First-principles data

crystal & symmetry & theory & permittivity at 633 nm (ε1) & permittivity at 633 nm (ε2) \\
\hline
monoclinic Ge$_4$La$_3$Pd$_7$ & C2/m, no. 12 & DFT (r2SCAN) & 3.1 & 17 \\
rhombohedral La$_8$PSb$_3$Te$_4$ & R$\bar{3}$m, no. 166 & r²SCAN+rVV10 & 8.4 & 4.3 \\
trigonal OSeV & P3m1, no. 156 & r²SCAN+rVV10 & 6.4 & 6.8 \\
RuPt2Sn4 & R-3m & DFT (r2SCAN) & 1.6 & 16 \\